DFT results

When KSrIrH6 (F-43m, No. 216) is calculated with r2SCAN + spin-orbit coupling, the SOC-induced split-off energy of the valence band is 0.59 eV, the valence-band spin splitting is 0.00 meV, the spin splitting Δ_CB is 0.00 meV and the SOC-induced spin-splitting parameter α (conduction band) is 0.10 eV Å.